Calculated properties

[PBEsol] CeO (Fm-3m, #225), neutral hydrogen interstitial (H(i)), supercell size: 32 atoms, chemical potential limit: Ce-rich: defect formation energy = 0.45 eV
[MS-PBEl] Ti8CO4 (P-4m2, #115), neutral titanium self-interstitial (Ti(i)), 26 atoms per supercell, pure elements as reference (remark: doubtful: it includes the strain energy of another functional's geometry): defect formation energy = 5.86 eV
[r2SCAN+rVV10] NbMoSn2S8 (Pmm2), neutral S vacancy (next to 1 Nb and 2 Sn), 24-atom cell, from the pure elements: defect formation energy = 0.28 eV
[r2SCAN+SOC] SrAgIn2 (Cmcm), neutral In vacancy, 32-atom cell, from the pure elements (remark: doubtful: it includes the strain energy of another functional's geometry): defect formation energy = 1.21 eV
[HSE06] InAl7N8 (Cm), neutral In interstitial, 32-atom cell, from the pure elements (remark: doubtful: it includes the strain energy of another functional's geometry): defect formation energy = 12.09 eV
[r2SCAN+D3(BJ)-ATM] NbMo15 (Pm-3m, #221), neutral molybdenum vacancy (V(Mo)) (site 4 of 4), supercell size: 32 atoms, chemical potential limit: Nb-rich: defect formation energy = 3.26 eV
[PBEsol] NbWCrN3 (Cm, #8), neutral chromium-on-niobium antisite (Cr(Nb)), 24 atoms per supercell, pure elements as reference: defect formation energy = 1.46 eV
[SevenNet-l3i5 (machine-learned potential)] Fe2Pd9Ni (P4/mmm, #123), neutral iron vacancy (V(Fe)), 48 atoms per supercell, pure elements as reference: defect formation energy = 1.19 eV
[r2SCAN+D3(BJ)] Ti4V3C2N5 (P-1, #2), neutral vanadium vacancy (Vac(V)) (next to 2 C and 4 N), 28 atoms per supercell, pure elements as reference: defect formation energy = 2.96 eV
[HSE06] Ti4C3Bi (R-3m, #166), neutral titanium vacancy (V(Ti)) (6-fold site), 32 atoms per supercell, pure elements as reference (remark: doubtful: it includes the strain energy of another functional's geometry): defect formation energy = 6.88 eV
[r2SCAN] Zr3Nb2CN4 (Cm, #8), neutral zirconium vacancy (V(Zr)) (site 2 of 3), 30 atoms per supercell, pure elements as reference: defect formation energy = 2.13 eV
[r2SCAN+D3(BJ)] TiTa2Nb3C3 (R3), neutral Ti vacancy, 36-atom cell, from the pure elements: defect formation energy = 5.66 eV
[vdW-DF2] BaIr2GaSn (P4/nmm, #129), neutral tin-on-iridium antisite (Sn(Ir)) (4-fold site), 30 atoms per supercell, pure elements as reference (remark: doubtful: it includes the strain energy of another functional's geometry): defect formation energy = 2.38 eV
[r2SCAN] PtCu8 (I4/mmm, #139), neutral copper vacancy (V(Cu)) (next to 10 Cu and 2 Pt), supercell size: 27 atoms, chemical potential limit: Cu-rich: defect formation energy = 1.26 eV
[PET-OMat-S (machine-learned potential)] Nb4VSi3 (C2/c, #15), neutral silicon vacancy (Vac(Si)) (next to 8 Nb and 2 Si), 32 atoms per supercell, pure elements as reference: defect formation energy = 2.94 eV
[BEEF-vdW] MgIr2In (Fm-3m, #225), neutral magnesium-on-indium antisite (Mg(In)), 32 atoms per supercell, pure elements as reference (remark: doubtful): defect formation energy = -0.25 eV